First-principles data

Q: What does DD-PBE0 on HSE06 geometries give for C replacing O paired with La replacing Hf in polar orthorhombic hafnium(IV) oxide (Pca21) (charge 0, spin 1/2, on the O site with 4 Hf at a mean 2.18 Å, about C1 symmetry, nucleus: O with 4 Hf at 2.13 to 2.40 Å, 2.52 Å from the atom with the most spin) (remark: the electron may be partly the host's own)?
A: The ¹⁷O isotropic hyperfine coupling constant is -22.3 MHz, the uniaxial hyperfine constant b of the oxygen-17 nucleus (A∥ = a + 2b) is -7.81 MHz, the electric quadrupole interaction constant eQV_zz/h of O-17 is -1.04 MHz and the spin density integrated over the atom's Voronoi cell is 0.049 electrons.